Calculated properties

monoclinic ZrO2 (P21/c, #14), Y at the Zr position, charge 0, spin 1/2, about C1 symmetry, nucleus: Zr with 7 O at 2.05 to 2.25 Å, 2.17 Å from the atom with the most spin by DD-PBE0 on HSE06 geometries (remark: a lower, rearranged state exists; the isotropic part lacks core polarization) => ⁹¹Zr anisotropic hyperfine coupling constant b (A∥ = a + 2b) 0.54 MHz